Calculated properties

Crystal & Symmetry & Method & Result \\
\hline
Hg2SnSiAs4 & I-4 & r2SCAN+rVV10 & calculated density 6.80 g/cm³; E$_{hull}$ (compound itself excluded from the hull) 31 meV atom⁻¹; atomisation energy per atom 2.79 eV per atom; total DOS at the Fermi energy 0.00 per eV per atom \\
LiBiMg$_{7}$Sn$_{3}$O$_{16}$ & P1 & DFT-r2SCAN & calculated density 5.08 g/cm³; E$_{hull}$ (compound itself excluded from the hull) 15 meV atom⁻¹ \\